First-principles data

monoclinic HfSSe (Cm, No. 8) by vdW-DF3-opt2 => mean atomic volume 23.5 Å^3/atom
orthorhombic IrMo₃Ta₄ (Pmmm, No. 47), V_Mo⁰ center (8-fold site), supercell size: 32 atoms by HISS => mean density of states in a window of roughly ±0.4 eV centred on E_F 0.465 states/eV per atom
FeNi2GeO6 (R3) by hybrid DFT (HSE06) => mean density of states in a window of roughly ±0.4 eV centred on E_F 0.186 states/eV per atom, spin polarisation in the vicinity of the Fermi level 100 %, highest spin magnetic moment among all atomic sites 4.132 μB
monoclinic FeYbGe (C2/m, No. 12), (010) surface, 6.1 Å thick by DFT-PBEsol => spin polarisation in the vicinity of the Fermi level -31.87 %, highest spin magnetic moment among all atomic sites 1.812 μB